Q: What does scalar-relativistic r2SCAN give for an isolated pair of neutral Nb and Au atoms (lowest electronic state found)?
A: The highest occupied one-electron energy level at an internuclear separation of 0.8 Å is -3.00 eV, the highest occupied one-electron energy level at an internuclear separation of 0.9 Å is -2.99 eV, the highest occupied one-electron energy level at an internuclear separation of 1 Å is -3.34 eV, the highest occupied one-electron energy level at an internuclear separation of 1.1 Å is -3.78 eV, the highest occupied one-electron energy level at an internuclear separation of 1.2 Å is -3.93 eV and the highest occupied one-electron energy level at an internuclear separation of 1.3 Å is -3.75 eV.

Task: estimate the scalar-relativistic r2SCAN result for an isolated system of one neutral argon atom and one neutral tin atom (minimum-energy electronic state among those found).
Answer: highest occupied one-electron energy level at an internuclear separation of 1.2 Å -3.73 eV, highest occupied one-electron energy level at an internuclear separation of 1.3 Å -3.69 eV, highest occupied one-electron energy level at an internuclear separation of 1.4 Å -3.66 eV, highest occupied one-electron energy level at an internuclear separation of 1.5 Å -3.65 eV, highest occupied one-electron energy level at an internuclear separation of 1.6 Å -3.66 eV and highest occupied one-electron energy level at an internuclear separation of 1.8 Å -3.73 eV

Q: What does scalar-relativistic r2SCAN give for an isolated system of one neutral helium atom and one neutral krypton atom (minimum-energy electronic state among those found)?
A: The highest occupied one-electron energy level at an internuclear separation of 0.07 Å is -3.48 eV, the highest occupied one-electron energy level at an internuclear separation of 0.1 Å is -3.28 eV, the highest occupied one-electron energy level at an internuclear separation of 0.125 Å is -3.16 eV, the highest occupied one-electron energy level at an internuclear separation of 0.15 Å is -3.09 eV, the highest occupied one-electron energy level at an internuclear separation of 0.2 Å is -3.13 eV and the highest occupied one-electron energy level at an internuclear separation of 0.25 Å is -3.21 eV.

Q: What does scalar-relativistic r2SCAN give for an isolated pair of neutral Ar and Te atoms (lowest electronic state found)?
A: The highest occupied one-electron energy level at an internuclear separation of 2 Å is -5.04 eV, the highest occupied one-electron energy level at an internuclear separation of 2.2 Å is -5.18 eV, the highest occupied one-electron energy level at an internuclear separation of 2.4 Å is -5.32 eV, the highest occupied one-electron energy level at an internuclear separation of 2.6 Å is -5.20 eV, the highest occupied one-electron energy level at an internuclear separation of 2.8 Å is -5.28 eV and the highest occupied one-electron energy level at an internuclear separation of 3 Å is -5.35 eV.

Q: What does scalar-relativistic r2SCAN give for an isolated pair of neutral Pd atoms (lowest electronic state found)?
A: The highest occupied one-electron energy level at an internuclear separation of 2.4 Å is -4.79 eV.

Task: estimate the scalar-relativistic r2SCAN result for an isolated pair of neutral H and Rh atoms (lowest electronic state found).
Answer: highest occupied one-electron energy level at an internuclear separation of 0.6 Å -4.95 eV, highest occupied one-electron energy level at an internuclear separation of 0.7 Å -5.01 eV, highest occupied one-electron energy level at an internuclear separation of 0.8 Å -5.05 eV, highest occupied one-electron energy level at an internuclear separation of 0.9 Å -5.09 eV, highest occupied one-electron energy level at an internuclear separation of 1 Å -5.14 eV and highest occupied one-electron energy level at an internuclear separation of 1.1 Å -5.16 eV

Q: What does scalar-relativistic r2SCAN give for an isolated system of one neutral nitrogen atom and one neutral lanthanum atom (minimum-energy electronic state among those found)?
A: The highest occupied one-electron energy level at an internuclear separation of 0.5 Å is -1.86 eV, the highest occupied one-electron energy level at an internuclear separation of 0.6 Å is -3.64 eV, the highest occupied one-electron energy level at an internuclear separation of 0.7 Å is -3.41 eV, the highest occupied one-electron energy level at an internuclear separation of 0.8 Å is -2.22 eV, the highest occupied one-electron energy level at an internuclear separation of 0.9 Å is -2.81 eV and the highest occupied one-electron energy level at an internuclear separation of 1 Å is -2.52 eV.

Q: What does scalar-relativistic r2SCAN give for an isolated system of one neutral titanium atom and one neutral platinum atom (minimum-energy electronic state among those found)?
A: The highest occupied one-electron energy level at an internuclear separation of 0.7 Å is -4.02 eV, the highest occupied one-electron energy level at an internuclear separation of 0.8 Å is -3.86 eV, the highest occupied one-electron energy level at an internuclear separation of 0.9 Å is -3.93 eV, the highest occupied one-electron energy level at an internuclear separation of 1 Å is -3.99 eV, the highest occupied one-electron energy level at an internuclear separation of 1.1 Å is -3.97 eV and the highest occupied one-electron energy level at an internuclear separation of 1.2 Å is -3.88 eV.